Calculated properties

## hydroxylated monoclinic HfO2(-111), with 2.3 terminal OH and 2.3 bridging OH per nm², surface Hf atom (bonded to 6 O, and to C of the adsorbate; 1.6 Å below the adsorbate-free surface's top heavy atom) beside intact adsorbed (2,4-dimethylpentadienyl)(ethylcyclopentadienyl)ruthenium, coverage 0.76 per nm²
r²SCAN+rVV10 results
shortest Hf–O bond: 2.02 angstrom
largest bonded Hf–O distance: 2.24 angstrom
Hf–C bond length to the adsorbate: 2.84 angstrom

## hydroxylated α-cristobalite SiO₂(101) (single silanols, 4.9 OH/nm²), Hf atom (in H3HfO3; bonded to 3 O, and to 2 O of the surface) of the adsorbed product of the step O-HfCl(OH)2* + H2O → O-Hf(OH)3* + HCl (earlier: HfCl4 binds at O-H and loses Cl as HCl, then H2O replaces the grafted group's Cl with OH, releasing HCl (twice)), 0.61 nm⁻² coverage
r²SCAN+rVV10 results
remark: the product may have lower forms
shortest Hf–O bond: 1.91 angstrom
largest bonded Hf–O distance: 2.03 angstrom
shortest Hf–O bond length to the surface: 1.94 angstrom
distance from Hf to the farthest surface O atom bonded to it: 2.36 angstrom
height relative to the topmost heavy atom of the surface before adsorption: 1.2 angstrom

## Si₃N₄(0001) (β phase, NH₂: 6.0 nm⁻², NH: 6.0 nm⁻²), Hf atom (in C12H27HfO3; bonded to 3 O, and to 2 N of the surface) of the adsorbed product of the step N-H* + Hf(OtBu)4 → N-Hf(OtBu)3* + tBuOH, 0.67 nm⁻² coverage
r²SCAN+rVV10 results
remark: the product may have lower forms
shortest Hf–O bond: 1.93 angstrom
largest bonded Hf–O distance: 1.98 angstrom
shortest Hf–N bond length to the surface: 2.11 angstrom
distance from Hf to the farthest surface N atom bonded to it: 2.61 angstrom
height relative to the topmost heavy atom of the surface before adsorption: 1.7 angstrom

## bare Ru(0001), Hf atom (bonded to 4 O, and to Ru of the surface) of intact adsorbed Hf(OMe)4, coverage 0.99 per nm²
r²SCAN+rVV10 results
shortest Hf–O bond: 1.92 angstrom
largest bonded Hf–O distance: 2.11 angstrom
adsorbate–surface Hf–Ru bond length: 2.60 angstrom
height relative to the topmost heavy atom of the surface before adsorption: 2.3 angstrom